- CsRbNaCl3 [P21/m]: r2SCAN+rVV10 energy offset between the first and second valence bands 0.02 eV
- Cu2C5NH4SCl [Pc, monoclinic]: r²SCAN energy offset between the first and second valence bands 0.00 eV
- ordered Hg0.5Cd0.5Cl [R-3m, rhombohedral]: r2SCAN+rVV10 energy offset between the first and second valence bands 2.93 eV
- cubic struvite analogue CsMgAsO4·6H2O: r²SCAN energy offset between the first and second valence bands 0.00 eV